Q: What does GGA-PBEsol give for Pt2SeS [P4/mmm]?
A: The calculated band gap is 0.00 eV.

Q: What does WC give for the TlNaO2(101) surface [I4_1/amd] (4.3 Å film)?
A: The calculated band gap is 1.58 eV.

Measurements on Cu2O (Pn-3m) find a band gap of 2.2 eV (cuprite).
Q: What does HSE give for Cu2O (cuprous oxide) [Pn-3m]?
A: The calculated band gap is 2.08 eV.

Q: What does HSE give for the Ni2Zr3Sc2(001) surface [C2/m] (15.0 Å film)?
A: The calculated band gap is 0.00 eV.

Task: estimate the SCAN result for KHBr2 [I4/mcm].
Answer: calculated band gap 5.21 eV

Task: estimate the HSE result for the ZnNiIrTa(100) surface [I-4m2] (3.9 Å film).
Answer: calculated band gap 0.00 eV

Q: What does vdW-DF3-opt1 give for a sheet of Sc2CF2 [P-3m1] (1 layer)?
A: The calculated band gap is 0.98 eV.

Q: What does HSE give for Pb3S2Se [C2/c]?
A: The calculated band gap is 0.86 eV.

Task: estimate the LDA result for BiScPb2O6 [R-3].
Answer: calculated band gap 1.26 eV

Task: estimate the optB88-vdW result for the Au2TlRbI4(001) surface [I222] (13.0 Å film).
Answer: calculated band gap 2.94 eV

Q: What does r²SCAN give for Ca4Po3Te [Pm-3m]?
A: The calculated band gap is 1.85 eV.

Q: What does HSE give for AcLaTl2TeSe3 [Pm]?
A: The calculated band gap is 2.25 eV.

Q: What does GGA-PBEsol give for a thin film exposing the (010) face of KCNS (about 13 Å thick, with Te for the outermost S)?
A: The calculated band gap is 3.55 eV.

Task: estimate the HSE result for the (10-10) surface of Ti6In2N [P-3m1] (5.1 Å film).
Answer: calculated band gap 0.00 eV

Task: estimate the r²SCAN result for Ni3CoTi4Si4 [Pm].
Answer: calculated band gap 0.00 eV

Task: estimate the BEEF-vdW result for the AlScGe(100) surface [P4/nmm] (7.7 Å film).
Answer: calculated band gap 0.00 eV

Task: estimate the mBEEF result for the (100) surface of La3Ir [Pnma] (11.0 Å film).
Answer: calculated band gap 0.00 eV

Q: What does GGA-PBEsol give for Pd5Y2SiGe [P4mm]?
A: The calculated band gap is 0.00 eV.

Q: What does HSE give for the Ag2ClBr(110) surface [I-42d] (10.6 Å film)?
A: The calculated band gap is 2.74 eV.

Q: What does GW (G0W0@PBE) give for KH [Fm-3m]?
A: The calculated band gap is 5.91 eV.

Q: What does HSE give for the (10-10) surface of Nb4V2Mo3 [P-3m1] (7.8 Å film)?
A: The calculated band gap is 0.00 eV.

Q: What does HSE give for the Ga2CuSc2(100) surface [P4/mbm] (12.9 Å film)?
A: The calculated band gap is 0.00 eV.

Task: estimate the rVV10 result for an isolated sheet of YHBrI [P-3m1] (3 layers).
Answer: calculated band gap 3.10 eV

Task: estimate the HSE result for the (111) surface of Li2PtH6 [Fm-3m] (7.6 Å film).
Answer: calculated band gap 4.43 eV